compound	case	functional	remark	result
exchange reaction IrH3F3(g) + SiH4(g) → IrH4F2(g) + SiH3F(g)	-	r2SCAN-D4//ωB97X-D3(BJ)	not checked against measurements; DFT didn't confirm the whole path; a species has a lower, rearranged form; strong spin-orbit coupling is left out; a species is a high-lying quartet, not what would really form	transition-state enthalpy (298 K, quartet, step 1 of 2) relative to infinitely separated reactants -26.7 kJ mol⁻¹
AlP (F-43m) at a substitutional Cd doping level of 7.6×10²⁰ cm⁻³ (Al-site dopant fraction x = 3.12%)	without spin-orbit coupling, periodic arrangement of neutral dopant atoms, undoped bulk r2SCAN cell dimensions	r²SCAN	the same calculation in HSE06 missed its lab check	computed doping-induced change in the separation of the host-like conduction and valence band edges -0.103 eV
interstitial O in the near-interface region of the Al2O3/GaN(0001) system	5.4 Å into the GaN from interface 2, the N face, (000-1), of GaN against Al2O3, bonded to 4 Ga at charge +2, bonded to 2 Ga + 1 N at charge 0	TASK	one site in one model; includes a wider rearrangement of the stack; the defect moves or rebonds away from this site; the same calculation in HSE06 missed its lab check	trap energy ET − EV for the +2/+1 transition, with respect to the GaN valence band 1.03 eV; trap energy ET − EV for the +1/0 transition, with respect to the GaN valence band 1.29 eV
aniline adsorbed on chlorinated α-Al2O3(0001), with 5.1 terminal Cl and 5.1 bridging OH per nm²	coverage 0.73 per nm², reacted: C6H8N (with H from the surface, unbound)	rev-vdW-DF2//r2SCAN+rVV10	not checked against measurements; other products may be lower	reactive adsorption energy from the gas (negative if exothermic) -1.65 eV